Computed values

## Cd3Sn2SeTe4 (I4mm)
optB88-vdW results
remark: doubtful: it includes the strain energy of another functional's geometry
E_form: -0.3 eV/atom

## CdZn3Se3Te (Cm), +3% uniaxial strain along [001]
HSE results
remark: without LO-TO splitting
maximum zone-center phonon frequency (no LO-TO splitting): 197 cm-1

## VCoSi (No. 216)
DFT-LDA results
K_0: 222 GPa

## CrCo2Al (No. 225), -1% (001) biaxial strain
HSE results
average volume per atom: 11 Å³/atom

## AuAg3 (I4/mmm), -3% biaxial strain in the (001) plane
r²SCAN results
mean density of states in a window of roughly ±0.2 eV centred on E_F: 0.246 states/eV per atom
average v_F: 13.62 10⁵ m/s
energy difference ΔE with respect to the unstrained lattice: 10.72 meV per atom
average in-plane normal stress (+ tensile, − compressive): -3.528 GPa

## BaTiMnP2O (No. 47)
GGA-PBEsol results
K_0: 80 GPa

## SrMg2Sn2 (No. 139)
HSE results
remark: without LO-TO splitting
maximum zone-center phonon frequency (no LO-TO splitting): 286 cm-1

## InPdCu2Sn8 (No. 139)
MACE-MPA-0 (machine-learned potential) results
K_0: 58 GPa

## CaNiAgSi2 (I-4m2)
DFT-LDA results
mean density of states in a window of roughly ±0.2 eV centred on E_F: 0.512 states/eV per atom

## HfZrTi2As2 (I4mm)
HSE results
average volume per atom: 17 Å³/atom

## tantalum monosulfide (TaS) (No. 109)
r2SCAN+SOC results
average volume per atom: 15 Å³/atom

## Ti2Sn2O7 (C2/m)
MACE-MPA-0 (machine-learned potential) results
remark: without LO-TO splitting
maximum zone-center phonon frequency (no LO-TO splitting): 649 cm-1

## Fe3Co4Ge (No. 123), at p = 8 GPa
r²SCAN results
average volume per atom: 11 Å³/atom

## LaLuCu2O2Te2 (No. 99)
GGA-PBEsol results
stiffness matrix element C13: 56.73 GPa
stiffness matrix element C33: 96.68 GPa
stiffness matrix element C44: 8.40 GPa
isotropic Poisson ratio (VRH): 0.374

## In2Ga2P3Bi (Cmm2)
r²SCAN results
volumetric mass density: 5.438 g/cc
average nearest-neighbor distance: 2.491 angstrom
unit cell dimension a: 8.250 angstrom
b: 8.363 angstrom
c lattice constant: 5.939 angstrom
average distance from the Bi site to its 4 nearest neighbors: 2.712 angstrom

## NaCu2AsTe4 (No. 121)
MS-B86bl results
remark: doubtful: it includes the strain energy of another functional's geometry
E_form: -0.2 eV/atom

## MgCu2SiS4 (No. 31), -3.6% (010) biaxial strain
SevenNet-l3i5 (machine-learned potential) results
energy difference ΔE with respect to the unstrained lattice: 17.20 meV per atom
average in-plane normal stress (+ tensile, − compressive): -3.978 GPa

## LiCdInSe3 (Cm), -1.2% biaxial strain in the (001) plane
M05-2X results
calculated band gap: 4.4 eV

## Ti3Mo2Ni (No. 123), in the Ti3Mo2Al lattice
HSE results
calculated band gap: 0.0 eV

## SrCdO2 (P3121), on the lattice of SrZnO2
M06-SX results
calculated lowest direct band-gap energy E_dir: 3.498 eV

## LiSnGaF6 (No. 149)
PET-MAD-S 1.6 (machine-learned potential) results
arithmetic mean of the Voigt and Reuss shear moduli: 24.56 GPa
aggregate Young's modulus Y (VRH): 65.16 GPa
stiffness matrix element C11: 94.37 GPa
stiffness matrix element C12: 46.72 GPa
stiffness matrix element C13: 48.63 GPa
stiffness matrix element C33: 87.26 GPa

## Sc3CoIn2 (No. 123), +2.4% (110) biaxial strain
GGA-PBEsol results
minimum optical phonon frequency ω_min at the Γ point (imaginary modes negative): 65.95 cm-1

## AlSCl (No. 156), uniaxial strain ε = +0.5% along [1-100]
HSE06+D3 results
mean ε_trans: -0.150 %

## Mn2CoGa (F-43m), +2.4% biaxial strain in the (111) plane
WC results
mean density of states in a window of roughly ±0.2 eV centred on E_F: 1.126 states/eV per atom
average v_F: 2.093 10⁵ m/s
spin polarisation near the Fermi level: -38.65 %
maximum site-projected spin moment: 3.088 Bohr magnetons